DFT results

Within HSE06 ΔSCF on r²SCAN+rVV10 geometries, a surface Mg atom (bonded to 5 O, and to F of the adsorbate; level with the adsorbate-free surface's top heavy atom; one of 4 alike) beside intact adsorbed SiF4 on bare MgO(100) (coverage 0.71 per nm²) (remark: its lab check passed, but had no case like this) is found to have a magnesium 2p3/2 core-electron binding energy shift (ΔCEBE) from the same level in the substrate of 1.01 eV.